First-principles data

LC-ωPBE-D3(BJ)/SMD//B3LYP-D4 with no outer waters and a literature proton hydration energy gives the dissociation of [Ce(C6H5O7)(H2O)5]⁺ into [Ce(C6H5O7)(OH)(H2O)4] and H⁺ in aqueous solution (ligand, in any protonation state: citrate) (remark: the same calculation in ωB97M-V/SMD missed its lab check; the method's mean absolute error on like measurements is 4.1 log units) an acidity constant pK_a at 25 °C of 3.9.
r²SCAN+rVV10 predicts that a W atom (in F5W; bonded to 5 F, and to 2 O of the surface) of the adsorbed product of the step O-H* + WF6 → O-WF5* + HF on hydroxylated h-La2O3(0001) with 10.0 OH nm⁻² (adsorbed at a surface density of 0.83 × 10¹⁴ per cm²) (remark: one of several forms of this termination; the surface is metastable, as it has a lower form; the product may have lower forms) has a shortest W–F bond length of 1.87 angstrom, a largest bonded W–F distance of 2.13 angstrom, a closest W–O contact distance to the surface of 1.80 angstrom, a longest W–O(surf) bond length of 1.84 angstrom and a height along the surface normal, measured from the adsorbate-free slab's topmost heavy atom of 0.9 angstrom.
ωB97M-V/SMD//B3LYP-D4 gives the B-O bond-breaking reaction in wet etching of borosilicate glass (modeled as a B(OH)F-OSi(OH)3 cluster) by aqueous H2F3⁻ (3 additional explicit H₂O, etchant at 1 mol L⁻¹, associative reaction path) (remark: this method missed its lab check; rough, as its top isn't a saddle) a ΔG‡ component at 25 °C from the electronic energy in vacuum of 12.2 kJ mol⁻¹, a continuum solvation contribution to ΔG‡ at 25 °C of 34.3 kJ mol⁻¹, a ΔZPVE term in ΔG‡ (25 °C) of -4.9 kJ mol⁻¹, a thermal correction to ΔH‡ at 25 °C (ZPE not included) of 2.1 kJ mol⁻¹ and a −TΔS contribution to ΔG‡ at 25 °C of -4.1 kJ mol⁻¹.
DFT-PBEsol predicts that a perovskite BaTiO3/BaZrO3 (110) superlattice (2 and 2 cation planes in turn, stress-free, space group Pma2, pseudocubic axes a ≤ b, single domain at 0 K and fixed strain) (remark: the same calculation in r2SCAN+rVV10 missed its lab check; the cell is polar, so this may be a frozen ferroelectric's response) has a cross-plane relative permittivity ε_r between applied fields of ±1 MV/cm of 85.8, an out-of-plane polarisation induced by a field of 1 MV/cm of 7.51 μC/cm² and an energy-storage density W at E = 1 MV/cm (E ⊥ layers) of 3.65 J/cm³.
DFT-r2SCAN predicts that the magnesium–phosphorus complex (Mg_In–P_In) in cubic indium phosphide in F-43m, cubic (charge -1, C1 symmetry, local vibrational mode: the 6th highest of 14 found about its light atoms, mostly of atoms other than the defect's P and Mg, in a phonon gap) (remark: further local modes may be missing) has a largest single-atom fractional contribution to the kinetic energy of the mode among 3 nearby phosphorus atoms of 0.21, a fraction of the mode's kinetic energy on one P atom 2.26 Å from the defect P atom of 0.12, a fraction of the mode's kinetic energy on one P atom 2.28 Å from the defect P atom of 0.10, a fraction of the mode's kinetic energy on one P atom 2.23 Å from the defect P atom of 0.08, a squared amplitude of the normalised mass-weighted eigenvector on a nearby P atom (2nd largest value among 3 such atoms) of 0.08 and a fraction of the mode's kinetic energy on a nearby P atom (3rd largest contribution among 3 such atoms) of 0.07.
HSE06 on r²SCAN+rVV10 geometries gives wurtzite AlN alloyed with Y at 25% of cation sites, where Y-containing and Y-free basal cation planes alternate (σ = 0, Al36Y12N48 cell, lowest unconstrained +P → −P path found for 48 f.u.) a theoretical bandgap energy (at the transition state) of 3.73 eV.
optB88-vdW//rev-vdW-DF2 predicts that atomic Si on Si-precovered Mo(110) (11.4 Si/nm²) (surface cell area 1.75 nm²) (remark: the same calculation in rev-vdW-DF2 missed its lab check on clean surfaces; the clean surface's cell may differ in width) has a change in adsorbate binding energy from the clean surface (positive = weakened, negative = strengthened) of 0.41 eV.
DFT-PBEsol predicts that an ordered alloy formed by replacing 1 out of every 8 N atoms with Si in titanium nitride (TiN) in Fm-3m, cubic (neutral Ti8N7Si cell of symmetry Fm-3m) has a mean lattice parameter ⟨a⟩ (host-cell basis) of 4.319 angstrom.
DFT-r2SCAN predicts that substitutional zirconium on an ruthenium site in a-Ru70Ta30 (mean across local environments, one per site) (remark: not checked against measurements; a learned potential made the glass; only 2 sites gave a value; sites were chosen for an easy hop of the host's atom) has a jump barrier into an adjacent ruthenium vacancy of 0.29 eV.
r²SCAN+rVV10 predicts that the reaction GaMe3 → GaMe2* + Me* (dissociative adsorption) on bare α-quartz SiO2(0001), closed by siloxane bridges (1.44 nm² cell) (remark: charges from the smooth valence density) has a q_Bader(reacting Si) at the TS of 3.12 e, a q_Bader(reacting O) at the TS of -1.51 e, a q_Bader(reacting Ga) at the TS of 1.39 e and a q_Bader(reacting C) at the TS of -0.71 e.
ωB97M-V/SMD//B3LYP-D4 gives the fourth transition state in the aqueous oxidation of the In-P bond of In(OH)2(H2O)-PH2 (a cluster model of InP) by H2O2 (3 further explicit waters, etchant at 1 mol/L, multistep oxidation; at this point: 2 H transfers) a Wiberg bond order (WBO) of the indium–phosphorus bond to the leaving group of 0.54, a central In atomic charge (IAO) of 1.40 e and an IAO charge on the leaving P of 0.76 e.
r²SCAN+rVV10 gives a gain peak (mostly the umbrella of CH3 bonded to C) in the infrared difference spectrum (after less before, reacting groups only, field normal to the surface, 20 cm-1 line width) of the step Pt(MeCp)Me3 → Pt(MeCp)Me2* + Me* on bare Ir(111) surface (cell area 1.0 nm²) (remark: not checked against measurements; other bonds also changed, which the equation doesn't show; the product may have lower forms) an integrated absorption intensity A gained per cell, as for one IR line of equal height of 2.7 km/mol.
DFT-r2SCAN gives an O atom (bonded to 3 Ga at 1.89 to 1.90 Å) in amorphous Ga2O3 (defect-free, quenched sample 7) (remark: such values missed their lab check; a learned potential made the glass) a ¹⁷O quadrupole coupling C_Q (eQV_zz/h) of 5.74 MHz and an asymmetry η_Q of the quadrupole coupling tensor of 0.32.
ωB97M-V/SMD//B3LYP-D4 gives Si–N bond scission by NH4⁺/HF2⁻ in water for the Si(NHSiH3)2(NH2)-NH2 cluster model of silicon nitride (3 more waters included explicitly, 1 mol dm⁻³ etchant with its components already associated, proceeds associatively) (remark: this method missed its lab check; ωB97M-V's Si-N barriers are far below those from measured etch rates) a ΔG‡ component at 25 °C from the electronic energy in vacuum of 38.9 kJ mol⁻¹, a continuum solvation contribution to ΔG‡ at 25 °C of -6.1 kJ mol⁻¹, a ΔZPVE term in ΔG‡ (25 °C) of -7.3 kJ mol⁻¹, a thermal correction to ΔH‡ at 25 °C (ZPE not included) of 0.7 kJ mol⁻¹ and a −TΔS contribution to ΔG‡ at 25 °C of -1.2 kJ mol⁻¹.
DFT-PBEsol predicts that the band of the antisymmetric Si-Cl stretch of Cl bonded to Si (mixed with the bend of GeH bonded to three Ge; 2 modes per cell) at the reacting site after the step SiH2Cl2(g) → SiHCl2* + H* (at the two atoms of one dimer (bare Ge and bare Ge)) on pristine Ge(001)(2×1) (cell area 2.6 nm²) (remark: the product may have lower forms) has a mean internuclear distance r of the bonds taking part in the stretch of 2.061 angstrom.
DFT-HSE06 predicts that Ge on Si's site next to Te on Si's site in diamond cubic Si in Fd-3m (charge +1, spin 1/2, about C3v symmetry) (remark: probably depends on the cell's size; sensitive to the k-mesh) has a total spin population on the Ge atoms of 0.09 electrons, a total spin population on the Si atoms of 0.89 electrons and a total spin population on the Te atoms of 0.01 electrons.